[LDA] cubic ZnSe, (110) slab, film thickness 8.0 Å: valence band maximum below the vacuum level = 5.91 eV; vs experiment: ionisation energy 6.82 eV ((110) face, photothreshold)
[PBE] Mo2WFe3Ge2 in Pmm2: density of states within about 0.4 eV of the Fermi energy = 0.862 states/eV per atom, degree of spin polarisation around EF = -24.08 %, maximum site-projected spin moment = 2.277 Bohr magnetons
[HSE06] wurtzite ZnS, point defect Fe_Zn, Fe doping level: 12.5% (remark: doubtful): calculated maximum gap around the Fermi energy = 2.953 eV; vs experiment: undoped ZnS (2H, P63mc): band gap 3.89 eV
[PBEsol] Sn2PbHgSeTe3 in Amm2: E_mix (ref. Pb3HgSeTe3 and Sn3HgSeTe3, both Amm2) = -0.216 meV per atom
[PBE] CdMn3Te4 in P-3m1, (10-10) slab, film thickness 11.0 Å (remark: not the ground state): mean nearest-neighbor separation = 2.832 Å, film thickness measured between the outermost atomic centers = 9.902 Å, shortest interatomic contact = 2.768 Å
[HSE06] cubic perovskite SrTiO3: calculated band gap Eg = 3.19 eV; vs experiment: band gap 3.25 eV (perovskite, indirect)
[PET-OMat-S (machine-learned potential)] AgCu in P4/nmm: mean atomic volume = 14.8 Å³/atom
[PBE] Li2VAlO4 in P2/m, point defect Hg_Al, 1-in-4 replacement: substitution energy E_sub = 7.55 eV
[PBEsol] YNi2Si2 in I4/mmm, (100) slab, film thickness 5.9 Å: mean nearest-neighbor separation = 2.369 Å, film thickness measured between the outermost atomic centers = 4.128 Å, shortest interatomic contact = 2.190 Å
[r²SCAN+D4] B4 MgO, (11-20) slab, film thickness 9.9 Å: conduction band minimum below the vacuum level = 2.06 eV; vs experiment: MgO (rocksalt, Fm-3m): electron affinity 0.85 eV (300 K)
[optB88-vdW] ZrN in P6_3/mmc: density of states within about 0.4 eV of the Fermi energy = 0.276 states/eV per atom
[PBE+D3] In6Se5S in Cm, sheet, 1L nanosheet (remark: doubtful): hole conductivity effective mass (directional harmonic mean) = 4.038 m_e
[r²SCAN+D4] Bi3SbTe6 in Cm, sheet, 1L nanosheet: electron effective mass m* = 0.11 m_e
[PBE0@PBE] GaAlSb2 in P3m1, (11-20) slab, film thickness 11.0 Å: conduction band minimum below the vacuum level = 3.43 eV
[PBE] YScInN3 in Imm2, (010) slab, film thickness 9.5 Å: conduction band minimum below the vacuum level = 2.59 eV
[PBEsol] brookite TiO2, (010) slab, film thickness 4.6 Å: E_surf = 0.79 J/m^2; vs experiment: TiO2 (brookite, Pbca): mean surface energy 1 J/m² (calorimetry)